First-principles data

According to GGA-PBEsol, BaAl2GeO6 in R-3, no. 148 has a calculated electronic band gap of 4.09 eV.
According to HSE06, YAgO2 in P6_3/mmc, no. 194 has a calculated electronic band gap of 3.88 eV.
According to HSE06, Mg4SiGeO8 in F-43m (+1.5% biaxial strain in the (001) plane) has a calculated electronic band gap of 5.79 eV.
According to mTASK, CaSn2Te3 in P-3m1 has a calculated electronic band gap of 1.29 eV.
At the r²SCAN level, AuCrTe2 in Cm, no. 8 (remark: not the ground state) shows a calculated electronic band gap of 0.00 eV.
According to HSE06, Pb2Lu2O5 in P4/mmm has a calculated electronic band gap of 1.35 eV.
At the GGA-PBEsol level, RbAgCu2H4 in F-43m, no. 216 shows a calculated electronic band gap of 0.00 eV.
According to HSE12, Ba3Cu6SiGe2 in C2/m, no. 12 has a calculated electronic band gap of 0.00 eV.
According to HSE06, Ag2MnSiS4 in I-42m, no. 121 (spins up-up-down) has a calculated electronic band gap of 2.53 eV.
According to r2SCAN+D3(BJ), TeBr3 in Cm has a calculated electronic band gap of 2.31 eV.
At the HISS level, Mg4Ag4Bi3Sb in I4mm shows a calculated electronic band gap of 0.00 eV.
At the HSE06 level, FeSeSN3Cl2 in P-1, no. 2 shows a calculated electronic band gap of 1.65 eV.
At the HSE06+D3(BJ) level, SiCP2 in Pmn2_1, no. 31 (remark: doubtful) shows a calculated electronic band gap of 0.28 eV.
At the r²SCAN level, Mn5Ge in P-62m, no. 189 shows a calculated electronic band gap of 0.00 eV.
At the LDA level, L12 VCo3 (+2% biaxial strain in the (111) plane) shows a calculated electronic band gap of 0.00 eV.
According to HSE06, Mg2CdY3Cu3 in Amm2, no. 38 (-2.25% biaxial strain in the (001) plane) has a calculated electronic band gap of 0.00 eV.
According to LDA, CuTaF6 in C2/m has a calculated electronic band gap of 1.17 eV.
According to r2SCANh, LiH4PCO3 in P2_1/c, no. 14 (-1.2% uniaxial strain along [010]) has a calculated electronic band gap of 7.40 eV.
According to DD-RSH-CAM+SOC, RuN3O3Br in P6_3mc, no. 186 has a calculated electronic band gap of 3.72 eV.
According to HSE06+D3(BJ), InSbSSe2 in P3m1, no. 156 (+0.5% uniaxial strain along [11-20]) has a calculated electronic band gap of 0.84 eV.
At the AM05 level, Na2MgH4 in I4/mmm, no. 139 shows a calculated electronic band gap of 3.26 eV.
At the DD-RSH-CAM level, K2UO4 in I4/mmm shows a calculated electronic band gap of 6.36 eV.
Experimentally, unstrained SiTe (amorphous) has an optical gap of 1.24 eV (mobility edge to mobility edge transition, pump-probe reflectivity). According to LDA, SiTe in Cmc21 (+1.5% uniaxial strain along [001]) has a calculated electronic band gap of 0.23 eV.
According to HSE06, Eu2InBi5 in I4/mmm (remark: not the ground state) has a calculated electronic band gap of 0.00 eV.